At the r2SCAN+rVV10 level, amorphous Hf0.78Y0.22O1.087N0.535 (remark: a learned potential made the glass; this method failed its lab check; its conductivities tend to be low) shows a thermal conductivity (Allen-Feldman, 100 K) of 0.414 W/mK, a thermal conductivity (Allen-Feldman, 150 K) of 0.559 W/mK, a thermal conductivity (Allen-Feldman, 200 K) of 0.669 W/mK, a thermal conductivity (Allen-Feldman, 250 K) of 0.748 W/mK, a thermal conductivity (Allen-Feldman, 400 K) of 0.875 W/mK and a thermal conductivity (Allen-Feldman, 500 K) of 0.915 W/mK.